DFT results

nickel gold telluride NiAuTe4 in P2/m, #10, Au-site As, 1-in-4 replacement
functional: MS1
remark: doubtful: it includes the strain energy of another functional's geometry
substitution energy: 0.41 eV

L12 Rh3V, vanadium-site Ce, 1-in-8 replacement
functional: r2SCAN meta-GGA
substitution energy: -0.33 eV

strontium oxyorthosilicate (Sr3SiO5) in I4/mcm, #140, Sr-site K (8-fold site), 1-in-12 replacement
functional: r2SCAN meta-GGA
substitution energy: 4.23 eV

Ti-Ta-Mo compound TiTa2Mo6 in P-31m, #162, Mo-site Cr, 1-in-18 replacement
functional: PET-OMat-S (machine-learned potential)
substitution energy: 0.51 eV